{"formula": "NiAu2Sb6", "sg": "P-31m", "xc": "r2SCAN", "cell volume per atom [Å³ per atom]": 25}
{"formula": "Ti3Cu2O", "sg": "P4_132", "case": "neutral copper vacancy defect (Vac_Cu), cell size N_atoms = 24", "xc": "PBEsol", "density of states N(E) averaged over approximately EF ± 0.4 eV [states/eV per atom]": 0.964}